DFT results

Task: estimate the r2SCAN result for Ta2AuC (P63/mmc, No. 194).
Answer: bulk modulus 232 GPa

Q: What does r2SCAN give for Sr3Cu2Ge4 (C2/m, No. 12)?
A: The bulk modulus is 58 GPa.

Task: estimate the r2SCAN result for CrFe2Ir (I-4m2, No. 119).
Answer: bulk modulus 178 GPa

Task: estimate the r2SCAN result for Cr3CN (Cmcm, No. 63).
Answer: bulk modulus 180 GPa

Q: What does r2SCAN give for Sr2Sc2Si2O (I4/mmm, No. 139)?
A: The bulk modulus is 63 GPa.

Task: estimate the r2SCAN+rVV10 result for RbCaSb (P4/nmm).
Answer: bulk modulus 20 GPa

Q: What does r2SCAN give for MgRuZn (Imma, No. 74)?
A: The bulk modulus is 129 GPa.

Task: estimate the r2SCAN result for Co3Si (Cmcm, No. 63).
Answer: bulk modulus 227 GPa

Task: estimate the r2SCAN result for MgIr2Cu (C2/m, No. 12).
Answer: bulk modulus 198 GPa

Task: estimate the r2SCAN+rVV10 result for Y6SbTe3Se2 (C2/m).
Answer: bulk modulus 71 GPa

Q: What does r2SCAN+rVV10 give for ordered Ba0.75Sr0.25Te (Cmmm, No. 65)?
A: The bulk modulus is 33 GPa.

Task: estimate the r2SCAN result for Fe4PtAl5 (P4/mmm, No. 123).
Answer: bulk modulus 121 GPa

Task: estimate the r2SCAN result for TbZn3 (Pnma).
Answer: bulk modulus 81 GPa

Task: estimate the r2SCAN result for Ca2InSi (P21/m, No. 11).
Answer: bulk modulus 44 GPa

Q: What does r2SCAN+rVV10 give for C10H11NO2 (P21, No. 4)?
A: The bulk modulus is 14 GPa.

Q: What does r2SCAN give for K2NiF4-type SRO214?
A: The bulk modulus is 147 GPa.